Calculated properties

bare cubic TaN(100), distorted, intact adsorbed AlEt3, coverage 0.65 per nm² | r²SCAN on r²SCAN+rVV10 geometries (remark: the thin slab distorts; the surface is metastable, as it has a lower form) | Φ (with adsorbate): 3.10 eV
rutile SnO2 (P42/mnm), Os on Sn's site, charge +1, spin 3/2, about D2h symmetry, nucleus: Sn with 6 O at 2.05 to 2.11 Å, 3.21 Å from the atom with the most spin, mean of 2 alike | DD-PBE0 on HSE06 geometries (remark: the isotropic part lacks core polarization) | ¹¹⁹Sn isotropic hyperfine parameter: -209 MHz | anisotropic ¹¹⁹Sn hyperfine coupling constant b (A∥ = a + 2b): -6.43 MHz
InGaZnO4 (P2/m), Mg on Zn's site next to N on O's site, with its cations ordered, on the O site with 2 Ga + 2 Zn neighbours at a mean 1.99 Å, net spin 2 μB at charge +3 and 1 μB at charge +2, in a metastable form at charge +3 | r2SCAN (remark: one charge is never the lowest (negative U); the pair isn't bound at some charges; one charge would lose its carrier to a band; from an extrapolated curve; such values missed their lab check) | reorganisation energy λ for q = +3, starting at the q = +2 equilibrium geometry: 1.13 eV | Huang–Rhys factor S for relaxation in charge state +3 from the geometry of charge state +2: 33
amorphous In-Zn mixed oxide with a molar In-to-Zn ratio of 2:1, O atom (neighbours Zn at 2.02 Å (which has 4 O), In at 2.15 Å (6 O), Zn at 2.16 Å (4 O), In at 2.26 Å (6 O); 3.03 Å from the defect) at interstitial H (charge -1; as H on metal; nearest metals Zn at 1.6 Å, Zn at 2.2 Å, Zn at 2.7 Å, In at 2.8 Å and Zn at 3.0 Å) | LAK on r²SCAN geometries (remark: such values missed their lab check; a learned potential made the glass; usually not the lowest form at this charge; includes a lasting rearrangement of the glass) | oxygen-17 quadrupolar coupling C_Q: 3.44 MHz | η (EFG): 0.44
2H-MoTe2 (P63/mmc) with I on 1% of the Te sites (2.6×10²⁰ cm⁻³), bulk layered crystal, periodic array of neutral dopants, at the undoped r2SCAN+rVV10 lattice, no spin-orbit coupling | TASK on r²SCAN+rVV10 geometries (remark: not checked against measurements) | I character at the bottom of the conduction band: 0.8 % | difference in conduction band edge energy between spin channels (minority minus majority): 0.019 eV
amorphous Ga-Zn mixed oxide with a molar Ga-to-Zn ratio of 2:1, Zn atom (bonded to 4 O; 3.03 Å from the defect) at interstitial H (charge +1; as a hydroxyl; nearest metals Zn at 2.3 Å, Ga at 2.4 Å, Ga at 2.9 Å, Zn at 3.0 Å and Ga at 3.1 Å) | r2SCAN (remark: such values missed their lab check; a learned potential made the glass; includes a lasting rearrangement of the glass) | C_Q (e²qQ/h) of ⁶⁷Zn: -25.4 MHz | η (EFG): 0.58
bixbyite In2O3 (Ia-3), N on O's site next to Ti on In's site, charge +1, spin 1/2, on the In site with 6 O at a mean 2.19 Å, about C1 symmetry, nucleus: N with 1 Ti at 2.02 Å and 3 In at 2.21 to 2.50 Å, part of the defect and with the most spin | HSE06 (remark: this charge is never the stable one) | a$_{iso}$(¹⁴N): 23.0 MHz | ¹⁴N anisotropic hyperfine constant b (A∥ = a + 2b): 36.0 MHz | e²Qq/h (¹⁴N): 4.97 MHz | quadrupole asymmetry parameter: 0.07 | Voronoi spin population of the atom: 0.822 electrons | PAW-sphere s spin population of the atom: 0.019 electrons
CoAl (No. 221), pulled along [111] under a steady isostatic pressure of 4 GPa, otherwise free to deform, stress and strain zeroed after pressurization | r2SCAN (remark: run without spin, though a magnetic state lies lower at the highest stress) | H(ε = 30%) − H(ε = 0) in tension: 536.4 meV per atom | H(ε = 32.5%) − H(ε = 0) in tension: 590.7 meV per atom